## Al1 Os1 (Pm3̄m), free-standing (111) slab, 0.43 nm thick,, 5 atomic layers, Al-terminated on both sides, T = 300 K, transport along [101̄]
RPBE on rescaled r2SCAN geometries results
remark: not checked against measurements; functionals differ widely on its moments
ballistic electrical conductance per unit transverse length: 5.97 G₀/nm
ballistic conductance per unit cross-sectional area: 1.06 ×10¹⁵ S/m²
conductance per unit cross section relative to bulk in the ballistic limit: 0.793
CRTA conductivity divided by the bulk value at identical τ: 0.489